Computed values

Compound  Symmetry  System  Functional  Result
Cd3Pt4Zr2Li6  I4/mmm  wavelength: 633, thickness: 10  DFT (PBEsol)  least plasma energy over polarisations 4.17 eV; ratio of the second-greatest to the greatest of the three principal plasma energies 1; reflectance at 633 nm 65 %; plasmonic quality −ε1/ε2 at 633 nm 0.72; lightness L* 82; redness a* 0.00
Li3AgH2  P-3m1  -  r2SCAN meta-GGA  least plasma energy over polarisations 2.03 eV; share of sunlight that a flat surface absorbs 43 %; ratio of the second-greatest to the greatest of the three principal plasma energies 1
In3MgCa2  P3m1  wavelength: 300, thickness: 10  DFT (PBEsol)  least plasma energy over polarisations 3.25 eV; reflectance at 300 nm 61 %; plasmonic quality −ε1/ε2 at 300 nm 1.02; lightness L* 82; redness a* 1; yellowness b* 1
HgNa  I4/mmm  -  r2SCAN meta-GGA  least plasma energy over polarisations 5.31 eV; share of sunlight that a flat surface absorbs 22 %; plasmonic quality −ε1/ε2 at 800 nm 5.37; reflectance at 800 nm 92 %; transmittance of daylight through a film 10 nm thick 77 %; contrast of the reflectance between polarisations at 800 nm 5 points
PbBa2TlO6  R-3  wavelength: 633, thickness: 200  DFT (PBEsol)  least plasma energy over polarisations 2.19 eV; reflectance at 633 nm 19 %; plasmonic quality −ε1/ε2 at 633 nm 0.00; lightness L* 46; redness a* 6; yellowness b* 2
Y2ZnO2  I4/mmm  -  r2SCAN meta-GGA  least plasma energy over polarisations 1.61 eV; share of sunlight that a flat surface absorbs 50 %; transmittance of daylight through a film 200 nm thick 0.0 %; ratio of the second-greatest to the greatest of the three principal plasma energies 1
Lu2BC2  I4/mmm  wavelength: 633, thickness: 10  DFT (PBE)  least plasma energy over polarisations 2.87 eV; reflectance at 633 nm 38 %; plasmonic quality −ε1/ε2 at 633 nm 0.00; lightness L* 67; redness a* -2; yellowness b* 6
Li2PbBi  Fm-3m  -  r2SCAN+rVV10  least plasma energy over polarisations 8.64 eV; share of sunlight that a flat surface absorbs 10 %; plasmonic quality −ε1/ε2 at 800 nm 3.12; ratio of the second-greatest to the greatest of the three principal plasma energies 1
Mg3InS4  P4/mmm  -  r2SCAN+rVV10  least plasma energy over polarisations 0.23 eV; share of sunlight that a flat surface absorbs 61 %; plasmonic quality −ε1/ε2 at 633 nm 0.00; reflectance at 633 nm 9 %; transmittance of daylight through a film 10 nm thick 89 %; contrast of the reflectance between polarisations at 633 nm 23 points
Pt3Ba8As  P-3m1  wavelength: 633, thickness: 200  DFT (PBEsol)  least plasma energy over polarisations 1.32 eV; ratio of the second-greatest to the greatest of the three principal plasma energies 0.67; reflectance at 633 nm 35 %; plasmonic quality −ε1/ε2 at 633 nm 0.00; lightness L* 63; redness a* 2
TaCaN2  R-3m  -  r2SCAN meta-GGA  least plasma energy over polarisations 3.94 eV; share of sunlight that a flat surface absorbs 50 %; plasmonic quality −ε1/ε2 at 633 nm 0.00; reflectance at 633 nm 24 %; transmittance of daylight through a film 10 nm thick 57 %; contrast of the reflectance between polarisations at 633 nm 14 points
In7Nb2C  R-3m  wavelength: 1240, thickness: 10  r2SCAN meta-GGA  least plasma energy over polarisations 3.60 eV; ratio of the second-greatest to the greatest of the three principal plasma energies 1; reflectance at 1240 nm 79 %; plasmonic quality −ε1/ε2 at 1240 nm 0.31; lightness L* 92; redness a* 0.00
CuCsICl2  I4/mcm  -  r2SCAN+rVV10  least plasma energy over polarisations 0.26 eV; share of sunlight that a flat surface absorbs 73 %; plasmonic quality −ε1/ε2 at 633 nm 0.00; reflectance at 633 nm 34 %
ZrLiSe2  P-3m1  -  r2SCAN+rVV10  least plasma energy over polarisations 1.79 eV; share of sunlight that a flat surface absorbs 61 %; plasmonic quality −ε1/ε2 at 633 nm 0.00; reflectance at 633 nm 23 %
Y3AsS2  Immm  -  r2SCAN meta-GGA  least plasma energy over polarisations 5.39 eV; share of sunlight that a flat surface absorbs 39 %; transmittance of daylight through a film 200 nm thick 7 %
SnSr3N  Pm-3m  -  r2SCAN meta-GGA  least plasma energy over polarisations 2.51 eV; share of sunlight that a flat surface absorbs 67 %; plasmonic quality −ε1/ε2 at 633 nm 0.00; reflectance at 633 nm 12 %